First-principles data

compound; system; theory; remark; result
clean Si(100)-p(2×2) (buckled dimers) + 5.1 HCl/nm²; recoil ejection of H from the surface, PKA: H with 1 H–Si bond to the surface, depth from topmost atom: 0.81 Å, direction: outward normal, cell: 1.18 nm², temperature: 0 K; r2SCAN meta-GGA; this method missed its lab check on differences between elements' cohesive energies; energy required to fully detach neutral H without re-optimisation of any atomic positions 3.60 eV
bare MgO(100); recoil ejection of Mg from the surface, kick 50° from the outward normal at a random open azimuth to the Mg atom, which has 5 Mg-O bonds to the surface and lies 0.04 Å below the highest atom, 1.41 nm² cell at 0 K; r2SCAN+rVV10 on r2SCAN geometries; not checked against measurements; energy required to fully detach neutral Mg without re-optimisation of any atomic positions 11.31 eV
HfO2(-111) (monoclinic), bare then modified, O ⟶ 2 Br at 3.1 nm⁻²; recoil ejection of HfBr from the surface, HfBr with its bridging ligands kicked collectively along the outward normal, 4 Hf–O + 1 Hf–Br + 1 Br–Hf bonds to the surface, Hf depth 2.50 Å below the top atom, cell area 1.31 nm², 0 K; r2SCAN+rVV10 on r2SCAN geometries; not checked against measurements; frozen-fragment dissociation energy for loss of neutral HfBr 19.91 eV
clean W(110) surface after addition of 14.2 H/nm²; recoil ejection of H from the surface, outermost surface H, 3-fold coordinated to W, kicked straight out along the normal, lateral cell area 0.85 nm², 0 K; PBEsol on r2SCAN geometries; the same calculation in r2SCAN missed its lab check on differences between elements' cohesive energies; energy required to fully detach neutral H without re-optimisation of any atomic positions 3.24 eV
clean Mo(110) surface after addition of 7.2 N/nm²; recoil ejection of MoN from the surface, collective kick of the MoN unit (shared ligands in) along the surface normal, outward, 10 Mo–Mo, 1 Mo–N and 2 N–Mo bonds to the surface, Mo at −1.01 Å relative to the highest atom, 0.84 nm² cell, 0 K; r2SCAN meta-GGA; this method missed its lab check on differences between elements' cohesive energies; frozen-fragment dissociation energy for loss of neutral MoN 11.72 eV
GaAs(110), with one OH on each top Ga and one H on each top As; recoil ejection of H from the surface, kick along the outward normal to the H atom, which has 1 H-O bond to the surface and is outermost, 1.35 nm² cell at 0 K; RPBE on r2SCAN geometries; not checked against measurements; energy required to fully detach neutral H without re-optimisation of any atomic positions 4.89 eV
β-Si3N4(0001) with 6.0 F per nm² and 6.0 NH per nm²; recoil ejection of H from the surface, kick 50° from the outward normal at a random open azimuth to the H atom, which has 1 H-N bond to the surface and lies 0.45 Å below the highest atom, 1.50 nm² cell at 0 K; PBEsol on r2SCAN geometries; not checked against measurements; energy required to fully detach neutral H without re-optimisation of any atomic positions 5.14 eV
rearranged form of bare β-Ga2O3(010); recoil ejection of Ga from the surface, kick 50° from the outward normal at a random open azimuth to the Ga atom, which has 4 Ga-O bonds to the surface and lies 0.29 Å below the highest atom, 1.37 nm² cell at 0 K; RPBE on r2SCAN geometries; not checked against measurements; energy required to fully detach neutral Ga without re-optimisation of any atomic positions 9.94 eV